{"formula": "amorphous In-Ga-Zn oxide (In:Ga:Zn = 1:3:6)", "case": "Zn atom (neighbours O at 1.96, 1.98, 1.98 and 2.09 Å; nearest metal Zn at 2.71 Å; 2.54 Å from the defect) at an O vacancy (charge +2; the missing O was bonded to 2 Ga and 2 Zn; nearest metals Zn at 2.1 Å, Ga at 2.5 Å, Zn at 2.5 Å, Ga at 3.3 Å and Ga at 3.3 Å)", "xc": "r²SCAN", "remark": "not checked against measurements; a learned potential made the glass; includes a lasting rearrangement of the glass; without the cell's charged background, about 0.2 eV higher per unit of positive charge; with the core hole its sign may differ", "initial-state ΔBE(Zn 1s) vs. the Zn mean in the defect-free film [eV]": 0.75, "initial-state contribution to the Zn 1s binding energy shift, referenced to the same atom with no defect present [eV]": 0.78}
{"formula": "amorphous ternary oxide containing gallium and zinc in a mole ratio of 1 to 5", "case": "Zn atom (bonded to 4 O; 3.90 Å from the defect) at an O vacancy holding two H (charge +2; as one H on metal and a hydroxyl; the missing O was bonded to 4 Zn; nearest metals Zn at 1.9 Å, Zn at 1.9 Å, Zn at 2.3 Å, Zn at 2.9 Å and Zn at 3.1 Å)", "xc": "r²SCAN", "remark": "not checked against measurements; a learned potential made the glass; without the cell's charged background, about 0.2 eV higher per unit of positive charge; with the core hole its sign may differ", "initial-state ΔBE(Zn 1s) vs. the Zn mean in the defect-free film [eV]": 0.39, "initial-state contribution to the Zn 1s binding energy shift, referenced to the same atom with no defect present [eV]": 0.02}
{"formula": "amorphous mixed oxide of indium, gallium and zinc in the atomic proportions 1:1:4", "case": "Zn atom (bonded to 5 O; to 4 O without the defect; 2.74 Å from the defect) at interstitial H (charge -1; as H on metal; nearest metals Zn at 1.8 Å, Ga at 1.8 Å, Zn at 2.2 Å, Zn at 2.5 Å and Zn at 2.7 Å)", "xc": "r²SCAN", "remark": "not checked against measurements; a learned potential made the glass; usually not the lowest form at this charge; without the cell's charged background, about 0.2 eV higher per unit of positive charge; with the core hole its sign may differ", "initial-state ΔBE(Zn 1s) vs. the Zn mean in the defect-free film [eV]": -0.32, "initial-state contribution to the Zn 1s binding energy shift, referenced to the same atom with no defect present [eV]": -0.07}
{"formula": "amorphous ternary oxide containing indium and zinc in a mole ratio of 1 to 5", "case": "Zn atom (bonded to 4 O; 3.08 Å from the defect) at an O vacancy holding one H (charge -1; as H on metal; the missing O was bonded to 1 In and 3 Zn; nearest metals Zn at 1.6 Å, Zn at 1.9 Å, In at 2.1 Å, Zn at 2.5 Å and Zn at 3.1 Å)", "xc": "r²SCAN", "remark": "not checked against measurements; a learned potential made the glass; it may ionize in a larger cell; metals trap two of the electrons, and in HSE06 such forms are almost never as stable as charge +1; without the cell's charged background, about 0.2 eV higher per unit of positive charge; with the core hole its sign may differ", "initial-state ΔBE(Zn 1s) vs. the Zn mean in the defect-free film [eV]": 0.11, "initial-state contribution to the Zn 1s binding energy shift, referenced to the same atom with no defect present [eV]": -0.04}
{"formula": "amorphous In-Ga-Zn oxide (In:Ga:Zn = 2:1:3)", "case": "Zn atom (bonded to 4 O; to 5 O without the defect; 2.45 Å from the defect) at an O vacancy holding two H (charge +2; as one H on metal and a hydroxyl; the missing O was bonded to 3 In and 1 Zn; nearest metals In at 2.1 Å, In at 2.1 Å, Zn at 2.5 Å, In at 2.6 Å and Zn at 3.2 Å)", "xc": "r²SCAN", "remark": "not checked against measurements; a learned potential made the glass; without the cell's charged background, about 0.2 eV higher per unit of positive charge; with the core hole its sign may differ", "initial-state ΔBE(Zn 1s) vs. the Zn mean in the defect-free film [eV]": 0.19, "initial-state contribution to the Zn 1s binding energy shift, referenced to the same atom with no defect present [eV]": 0.28}
{"formula": "InGaZnO4 quenched into the amorphous state at 270 K ps⁻¹", "case": "Zn atom (neighbours O at 1.90, 2.00 and 2.04 Å; H at 1.66 Å; nearest metal Ga at 2.80 Å; 1.66 Å from the defect) at an O vacancy with one H 3.5 Å away (charge -1; as H on metal; the missing O was bonded to 1 In and 3 Zn; the metals nearest to the vacant site are In at 1.6 Å, In at 1.8 Å, Zn at 2.0 Å, Zn at 3.6 Å and In at 3.9 Å)", "xc": "r²SCAN", "remark": "not checked against measurements; a learned potential made the glass; metals trap two of the electrons, and in HSE06 such forms are almost never as stable as charge +1; includes a lasting rearrangement of the glass; without the cell's charged background, about 0.2 eV higher per unit of positive charge; with the core hole its sign may differ", "initial-state ΔBE(Zn 1s) vs. the Zn mean in the defect-free film [eV]": 0.79, "initial-state contribution to the Zn 1s binding energy shift, referenced to the same atom with no defect present [eV]": 0.54}